- rhombohedral Al3GaSbAs3 (No. 160): DFT (PBEsol) lowest optical phonon at the zone centre (negative if imaginary) 43.42 cm⁻¹
- tetragonal W2YNaO8 (No. 82): DFT (PBEsol) lowest optical phonon at the zone centre (negative if imaginary) 75.61 cm⁻¹, mean electronic relative permittivity 4.097, long-wavelength refractive index (mean over directions) 2.024, birefringence (extraordinary less ordinary index) 0.013
- tetragonal Ti2TaZrGe2 (No. 99): DFT (PBEsol) lowest optical phonon at the zone centre (negative if imaginary) 103.0 cm⁻¹
- NaAgAl2S4 (I-4), +1% biaxial strain in the (001) plane: HISS lowest optical phonon at the zone centre (negative if imaginary) 65.25 cm⁻¹
- orthorhombic PdS2F (No. 20): DFT (PBEsol) lowest optical phonon at the zone centre (negative if imaginary) 105.9 cm⁻¹
- tetragonal Ga4As2BiP (No. 82), (110) in-plane biaxial strain of +1.6%: vdW-DF2 lowest optical phonon at the zone centre (negative if imaginary) 54.50 cm⁻¹
- hexagonal Al3CuLa3Ge2 (No. 189): PET-MAD-S 1.6 (machine-learned potential) lowest optical phonon at the zone centre (negative if imaginary) 61.83 cm⁻¹
- tetragonal LiNa3Te2 (No. 115): BEEF-vdW (remark: doubtful: the result may have an error that comes from the set-up or the analysis) lowest optical phonon at the zone centre (negative if imaginary) 55.62 cm⁻¹
- In5Al2Sb7 (I-4m2): PET-OMat-S (machine-learned potential) lowest optical phonon at the zone centre (negative if imaginary) 28.37 cm⁻¹
- tetragonal Cu2SrSiS4 (No. 121), (001) in-plane biaxial strain of +1.2%: r²SCAN+D3(BJ)-ATM lowest optical phonon at the zone centre (negative if imaginary) 51.67 cm⁻¹, mean electronic relative permittivity 6.414, long-wavelength refractive index (mean over directions) 2.533
- NaLiCuPS4 (I-4), +1.6% biaxial strain in the (001) plane, other dimensions held: DFT (PBEsol) lowest optical phonon at the zone centre (negative if imaginary) 68.85 cm⁻¹, mean electronic relative permittivity 5.702, long-wavelength refractive index (mean over directions) 2.388, birefringence (extraordinary less ordinary index) -0.009
- hexagonal PuCl3 (No. 176): DFT (PBEsol) lowest optical phonon at the zone centre (negative if imaginary) 52.14 cm⁻¹